1. DyReB4 (space group Pbam): r2SCAN meta-GGA Dy 5d PDOS at EF (states/eV/Dy atom) 0.25, Re 5d PDOS at EF (states/eV/Re atom) 0.88, B 2p PDOS at EF (states/eV/B atom) 0.083
2. Ba4P (space group Fdd2): r2SCAN+rVV10 Ba 5d PDOS at EF (states/eV/Ba atom) 0.24, P 3p PDOS at EF (states/eV/P atom) 0.044
3. Ba₂Pd₁₂Sn₇ (space group P3̄): r2SCAN meta-GGA Ba 5d PDOS at EF (states/eV/Ba atom) 0.59, Pd 4d PDOS at EF (states/eV/Pd atom) 0.28, Sn 5s PDOS at EF (states/eV/Sn atom) 0.081, Sn 5p PDOS at EF (states/eV/Sn atom) 0.62
4. YSc2HfP4 (space group P2/m): r2SCAN meta-GGA Y 4d PDOS at EF (states/eV/Y atom) 0.22, Sc 3d PDOS at EF (states/eV/Sc atom) 0.29, Hf 5d PDOS at EF (states/eV/Hf atom) 0.40, P 3p PDOS at EF (states/eV/P atom) 0.075
5. CeMgRuRh (space group Pmmm): r2SCAN meta-GGA Ce 5d PDOS at EF (states/eV/Ce atom) 0.33, Ce 4f PDOS at EF (states/eV/Ce atom) 0.35, Ru 4d PDOS at EF (states/eV/Ru atom) 0.56, Rh 4d PDOS at EF (states/eV/Rh atom) 0.24
6. Zr₃NbRu₂ (space group P4/mmm): r2SCAN meta-GGA Zr 4d PDOS at EF (states/eV/Zr atom) 0.49, Nb 4d PDOS at EF (states/eV/Nb atom) 1.12, Ru 4d PDOS at EF (states/eV/Ru atom) 0.28
7. La₄SnBiO (space group Cmcm): r2SCAN+rVV10 O 2p PDOS at EF (states/eV/O atom) 0.064
8. NiGaSb (space group F-43m): r2SCAN meta-GGA Ni 3d PDOS at EF (states/eV/Ni atom) 0.40, Ga 4s PDOS at EF (states/eV/Ga atom) 0.14, Ga 4p PDOS at EF (states/eV/Ga atom) 0.13, Sb 5s PDOS at EF (states/eV/Sb atom) 0.070, Sb 5p PDOS at EF (states/eV/Sb atom) 0.22